Calculated properties

formula & symmetry & functional & result & experiment \\
\hline
Zr$_4$O$_5$N$_2$ & I4cm & r2SCAN & mass per unit volume 5.97 g/cc; energy relative to competing phases 1 meV atom⁻¹; atomization energy per atom 7.36 eV atom⁻¹ & - \\
TiPtSi & F-43m & r2SCAN+rVV10 & mass per unit volume 8.97 g/cc; energy relative to competing phases 35 meV atom⁻¹; atomization energy per atom 6.32 eV atom⁻¹ & - \\
sodium bismuth tungstate (NaBiW$_2$O$_8$) & P$\bar{1}$ & r2SCAN & mass per unit volume 7.51 g/cc; energy relative to competing phases 15 meV atom⁻¹; atomization energy per atom 5.65 eV atom⁻¹ & - \\
Ni$_3$Sr$_4$H$_{12}$ & Im$\bar{3}$m & r2SCAN & mass per unit volume 4.46 g/cc; energy relative to competing phases -4 meV atom⁻¹; atomization energy per atom 3.10 eV atom⁻¹; DOS at the Fermi level 0.16 per eV per atom & - \\
CrFe$_3$Bi$_4$O$_{12}$ & P1 & r2SCAN & mass per unit volume 8.44 g/cc; energy relative to competing phases 25 meV atom⁻¹; atomization energy per atom 4.59 eV atom⁻¹ & - \\
ScAl3Se6 & P-31c & r2SCAN & mass per unit volume 3.01 g/cc; energy relative to competing phases 9 meV atom⁻¹; atomization energy per atom 4.24 eV atom⁻¹ & - \\
SbBO$_4$ & I4$_1$/amd & r2SCAN & mass per unit volume 6.06 g/cc; energy relative to competing phases 91 meV atom⁻¹; atomization energy per atom 5.14 eV atom⁻¹ & - \\
Zn$_3$Pt$_3$TiHf$_2$ & P6$_3$/mmc & r2SCAN & mass per unit volume 13.66 g/cc; energy relative to competing phases 72 meV atom⁻¹; atomization energy per atom 5.11 eV atom⁻¹; DOS at the Fermi level 0.35 per eV per atom & - \\
Cu2GeTe2S & Imm2 & r2SCAN & mass per unit volume 5.67 g/cc; energy relative to competing phases 57 meV atom⁻¹; atomization energy per atom 3.36 eV atom⁻¹; DOS at the Fermi level 0.22 per eV per atom & - \\
Zr$_2$Sc$_3$N$_5$ & Immm & r2SCAN & mass per unit volume 5.54 g/cc; energy relative to competing phases -2 meV atom⁻¹; atomization energy per atom 6.86 eV atom⁻¹; DOS at the Fermi level 0.18 per eV per atom & - \\
Mo$_8$Ta$_3$Sc$_9$Ge$_4$Si$_{12}$ & Pm & r2SCAN & mass per unit volume 6.65 g/cc; energy relative to competing phases 53 meV atom⁻¹; atomization energy per atom 5.62 eV atom⁻¹; DOS at the Fermi level 0.36 per eV per atom & - \\
Hg$_4$As$_6$O$_{11}$ & C2/c & r2SCAN+rVV10 & mass per unit volume 6.18 g/cc; energy relative to competing phases 61 meV atom⁻¹; atomization energy per atom 3.52 eV atom⁻¹ & - \\
ZnGeTeO$_6$ & P312 & r2SCAN & mass per unit volume 6.19 g/cc; energy relative to competing phases 5 meV atom⁻¹; atomization energy per atom 4.16 eV atom⁻¹ & - \\
HoTa3O6 & P6322 & r2SCAN & mass per unit volume 10.60 g/cc; energy relative to competing phases 48 meV atom⁻¹ & - \\
AlNi$_4$Mg$_2$LiO$_8$ & I4/mmm & r2SCAN+U & mass per unit volume 5.16 g/cc; energy relative to competing phases 4 meV atom⁻¹ & - \\
Al$_2$La$_3$O$_7$ & I4/mmm & r2SCAN+rVV10 & mass per unit volume 6.79 g/cc; energy relative to competing phases 57 meV atom⁻¹; atomization energy per atom 6.90 eV atom⁻¹; DOS at the Fermi level 0.19 per eV per atom & - \\
Ga$_3$Rh$_3$Ge$_4$ & Im$\bar{3}$m & r2SCAN & mass per unit volume 8.21 g/cc; energy relative to competing phases -6 meV atom⁻¹; atomization energy per atom 4.47 eV atom⁻¹; DOS at the Fermi level 0.24 per eV per atom & - \\
thulium(III) telluride (Tm$_2$Te$_3$) & Fddd & r2SCAN+rVV10 & mass per unit volume 7.25 g/cc; energy relative to competing phases -73 meV atom⁻¹ & - \\
InBa$_{11}$Sb$_3$As$_6$ & Iba2 & r2SCAN & mass per unit volume 5.23 g/cc; energy relative to competing phases 40 meV atom⁻¹; atomization energy per atom 3.62 eV atom⁻¹ & - \\
SiTe$_4$ & P$\bar{4}$ & r2SCAN+rVV10 & mass per unit volume 5.26 g/cc; energy relative to competing phases 100 meV atom⁻¹; atomization energy per atom 2.92 eV atom⁻¹ & - \\
Al$_2$B$_5$ & C2/m & r2SCAN & mass per unit volume 2.92 g/cc; energy relative to competing phases 24 meV atom⁻¹; atomization energy per atom 5.49 eV atom⁻¹; DOS at the Fermi level 0.14 per eV per atom & - \\
NiSeS & P3m1 & r2SCAN+rVV10 & mass per unit volume 5.63 g/cc; energy relative to competing phases 63 meV atom⁻¹; atomization energy per atom 3.90 eV atom⁻¹; DOS at the Fermi level 0.42 per eV per atom & - \\
ScAlCTe & P41 & r2SCAN & mass per unit volume 4.17 g/cc; energy relative to competing phases 378 meV atom⁻¹; atomization energy per atom 4.89 eV atom⁻¹ & - \\
TcNb$_3$Si$_8$ & I4/mmm & r2SCAN & mass per unit volume 5.90 g/cc; atomization energy per atom 5.69 eV atom⁻¹; DOS at the Fermi level 0.232 per eV per atom & - \\
Be$_2$CuNi$_2$Y & Cmmm & PBEsol & mass per unit volume 6.47 g/cc; energy relative to competing phases 24 meV atom⁻¹; DOS at the Fermi level 0.47 per eV per atom & - \\
LiSi & I41/a & r2SCAN & mass per unit volume 1.87 g/cc; atomization energy per atom 3.33 eV atom⁻¹; DOS at the Fermi level 0.007 per eV per atom & density = 1.852 g/cm³ \\
Mn3Cu2As3 & I4/mmm & r2SCAN & mass per unit volume 6.64 g/cc; energy relative to competing phases 55 meV atom⁻¹; atomization energy per atom 3.54 eV atom⁻¹; DOS at the Fermi level 0.19 per eV per atom & - \\
As$_2$TeS$_2$ & C2 & r2SCAN+rVV10 & mass per unit volume 4.11 g/cc; energy relative to competing phases 69 meV atom⁻¹; atomization energy per atom 3.02 eV atom⁻¹ & - \\
SnSr$_3$S$_4$ & I$\bar{4}$3m & r2SCAN & mass per unit volume 3.85 g/cc; energy relative to competing phases 5 meV atom⁻¹; atomization energy per atom 4.53 eV atom⁻¹ & - \\
Be$_5$Si$_2$N$_6$ & Pmm2 & r2SCAN & mass per unit volume 3.09 g/cc; energy relative to competing phases 42 meV atom⁻¹; atomization energy per atom 5.68 eV atom⁻¹ & - \\
CsKSb2S4 & C2 & r2SCAN+rVV10 & mass per unit volume 3.46 g/cc; energy relative to competing phases 38 meV atom⁻¹; atomization energy per atom 3.29 eV atom⁻¹ & - \\
Mo$_2$NbKSi$_6$N$_{12}$ & P6$_3$/mcm & r2SCAN & mass per unit volume 4.15 g/cc; energy relative to competing phases -31 meV atom⁻¹; atomization energy per atom 5.89 eV atom⁻¹ & - \\